Calculated properties

We ran harmonic transition-state theory on rev-vdW-DF2 on CH₃N(CH₃)CH₂CH* dissociation to N(CH₃)₂* and CH₂CH* on the mixed Ni/Si termination of NiSi(010) (b < a < c setting) (remark: this method missed its lab check on barriers) and found that its log10 of the forward rate constant in s⁻¹ at 200 °C is 5.6, its log10 of the forward rate constant in s⁻¹ at 300 °C is 7.1, its log10 of the forward rate constant in s⁻¹ at 400 °C is 8.2 and its 300 °C reverse rate constant per site at unit coverages, log10(k/s⁻¹) is 1.6.
When the CH₃OH* → CH₃* + OH* step on p-cymene-precovered Ru(0001) (0.6 cymene nm⁻²) (1.59 nm² cell, cymene: p-cymene) is calculated with harmonic transition-state theory on r2SCAN+rVV10//rev-vdW-DF2 (remark: the same calculation in rev-vdW-DF2 missed its lab check on clean surfaces' barriers), the log10 of the forward rate constant in s⁻¹ at 200 °C is -4.5, the log10 of the forward rate constant in s⁻¹ at 300 °C is -1.3, the log10 of the forward rate constant in s⁻¹ at 400 °C is 1.0, the 300 °C reverse rate constant per site at unit coverages, log10(k/s⁻¹) is -10.6 and the log₁₀ of the reaction probability per gas-surface collision at 300 °C, without blocking by the layer is -10.7.
We ran harmonic transition-state theory on optB88-vdW//rev-vdW-DF2 on the dissociation of adsorbed SiH₃N(CH₃)₂ into adsorbed N(CH₃)₂ and SiH₃ on Si-terminated TaSi₂(101̄2) with 7.9 preadsorbed Br atoms per nm² (cell cross-section 1.53 nm^2) (remark: the same calculation in rev-vdW-DF2 missed its lab check on clean surfaces' barriers; the surface itself rearranges; an adsorbed state may be short-lived; it may split as it lands; the layer has a lower arrangement that the search missed; the saddle has no imaginary mode on a rigid slab; the layer rearranges into a higher form than its reference, and a lower one may exist; may include a further rebuilding of the surface; a lower path, on which other bonds change too, may exist; may be too fast, as any rise to the separated fragments isn't counted) and found that its log10 of the forward rate constant in s⁻¹ at 200 °C is -32.2, its log10 of the forward rate constant in s⁻¹ at 300 °C is -25.1 and its log10 of the forward rate constant in s⁻¹ at 400 °C is -20.0.
We ran harmonic transition-state theory on RPBE//rev-vdW-DF2 on CH₃OH(ads) → CH₃O(ads) + H(ads) on Al/Cu-terminated θ-CuAl₂(101) and found that its log10 of the forward rate constant in s⁻¹ at 200 °C is 9.1, its log10 of the forward rate constant in s⁻¹ at 300 °C is 9.7, its log10 of the forward rate constant in s⁻¹ at 400 °C is 10.2, its 300 °C reverse rate constant per site at unit coverages, log10(k/s⁻¹) is 2.7 and its log10 of the reactive sticking coefficient at 300 °C is -4.6.
When the surface reaction RuH₂(PF₃)₄_ads → RuH(PF₃)₄_ads + H_ads on RuAl(110), Al/Ru termination is calculated with harmonic transition-state theory on optB88-vdW//rev-vdW-DF2 (remark: the same calculation in rev-vdW-DF2 missed its lab check on barriers; a pose with a barely broken bond is lower; an earlier saddle may be higher; further bonds break past the saddle), the log10 of the forward rate constant in s⁻¹ at 200 °C is 12.9, the log10 of the forward rate constant in s⁻¹ at 300 °C is 12.9 and the log10 of the forward rate constant in s⁻¹ at 400 °C is 12.9.
When the reaction CH2* → CH* + H* on Si-terminated MnP-type RhSi(011) (axes b < a < c) precovered with 12.6 Si per nm² (1.58 nm² cell) is calculated with harmonic transition-state theory on RPBE//rev-vdW-DF2 (remark: the search may have missed a lower arrangement of the layer), the log10 of the forward rate constant in s⁻¹ at 200 °C is -2.3, the log10 of the forward rate constant in s⁻¹ at 300 °C is 0.4, the log10 of the forward rate constant in s⁻¹ at 400 °C is 2.3 and the 300 °C reverse rate constant per site at unit coverages, log10(k/s⁻¹) is -3.1.
When the step Pt(CH₂CHCH₂)* + O* ⟶ CH₂CH(CH₂)O* + Pt* on the Pt(111) slab is calculated with harmonic transition-state theory on r2SCAN+rVV10//rev-vdW-DF2 (remark: the same calculation in rev-vdW-DF2 missed its lab check on barriers; the saddle has no imaginary mode on a rigid slab; the saddle is only one stage's, and another may be higher; the barrier may be too low, as DFT didn't follow the whole path; DFT didn't follow the whole path), the common logarithm of the rate constant of the forward reaction in s⁻¹ per site, at 200 °C and unit coverages is -10.7, the common logarithm of the rate constant of the forward reaction in s⁻¹ per site, at 300 °C and unit coverages is -6.8, the common logarithm of the rate constant of the forward reaction in s⁻¹ per site, at 400 °C and unit coverages is -4.0 and the 300 °C reverse rate constant per site at unit coverages, log10(k/s⁻¹) is 0.0.
When the reaction CHCHC* → CHC* + CH* on Ni-terminated δ-Ni2Si(100) (axes b < a < c) precovered with 15.3 Si per nm² (1.05 nm² cell) is calculated with harmonic transition-state theory on rev-vdW-DF2 (remark: this method missed its lab check on clean surfaces' barriers; the surface itself rearranges), the log10 of the forward rate constant in s⁻¹ at 200 °C is -7.4, the log10 of the forward rate constant in s⁻¹ at 300 °C is -3.7, the log10 of the forward rate constant in s⁻¹ at 400 °C is -1.2 and the 300 °C reverse rate constant per site at unit coverages, log10(k/s⁻¹) is -5.8.